DFT results

| compound | symmetry | theory | density of states within about 0.4 eV of the Fermi level [states/eV per atom] |
|---|---|---|---|
| MoW2ZrS8 | Cm, #8 | OFR2 | 0.285 |
| Ni2Y5As | Fmmm, #69 | HSE | 0.638 |